4H-SiC(0001), with one H on each top Si atom, after adsorbing 12.2 H per nm² (0.98 nm² cell) was studied in r²SCAN+rVV10 (remark: a rebuilt layer, which a real surface needn't reach; from a provisional projection; on the hexagonally stacked one of this polytype's two terraces), where its back-bond strength as mean ICOHP before modification, Si–C bonds that stay intact at surface Si bonding to 1 added H equals -7.13 eV and its back-bond strength as mean ICOHP after modification, intact Si–C bonds of surface Si bonded to 1 added H equals -7.21 eV.